Simulation summary

When the band of the Ge-H stretch of GeH3 bonded to Si (mixed with the Si-H stretch of SiH bonded to three Si; one mode per cell) at the reacting site before the step GeH3* → GeH* + H2(g) (at two bonded surface atoms (Si-GeH3 and Si-H)) on otherwise H-passivated (110) surface of Si (1.3 nm² surface cell) is calculated with DFT (PBEsol), the mean length of the stretching bonds is 1.533 Å.
When a Cl atom (bonded to 3 Mo of the surface; one of 2 alike) of reacted SOCl2 (split into S (on Mo), O (on Mo) and 2 × Cl (on Mo)) on bare Mo(110) (coverage 0.89 per nm²) is calculated with r2SCAN+rVV10 (remark: other products may be lower), the shortest bond length Cl-Mo (to the surface) is 2.51 Å, the longest bond length Cl-Mo (to the surface) is 2.58 Å and the height above the adsorbate-free surface's top heavy atom is 1.9 Å.
We ran DFT (PBEsol) on Al₃Sc(111)/α-quartz SiO₂(0001) CSL heterointerface (O-terminated SiO₂) with interstitial C (solute coverage 1 atom per 0.87 nm², 3:4 coincidence cell, 30° rotation, SiO₂ strained 1.7% and 1.7%) (remark: not checked against measurements; an idealized interface, with no sites tried inside the SiO2; the partner has distorted; a lower structure may exist) and found that its segregation energy from an interstitial site in bulk Al3Sc (negative if bound) (most stable site) is -1.26 eV.
When an O atom (of a hydroxyl; neighbours Ga at 1.90 Å (which has 5 O), Ga at 2.01 Å (6 O); H at 0.969 Å; 0.97 Å from the defect) at interstitial H (charge +1; as a hydroxyl; nearest metals Ga at 2.3 Å, Ga at 2.6 Å, Ga at 2.7 Å, Ga at 2.8 Å and Ga at 2.9 Å) in amorphous Ga2O3 is calculated with r2SCAN meta-GGA (remark: such values missed their lab check; a learned potential made the glass; includes a lasting rearrangement of the glass), the quadrupole coupling C_Q of ¹⁷O is -7.17 MHz and the field-gradient asymmetry η is 0.53.